DFT results

According to r²SCAN, NaAsF$_6$ (P312, No. 149) has a net spin moment of 0.0 Bohr magnetons per atom.